formula  symmetry  theory  net moment [μB per atom]
monoclinic Rb2Y2NpS6  C2/m  r²SCAN+rVV10  0.00
triclinic Pb2CoTeO6  P-1  r²SCAN+U  0.00
Th3P4-type Ce3S4  -  DFT (r2SCAN)  0.57
SrMnBr4  Cccm  r²SCAN+U+rVV10  0.00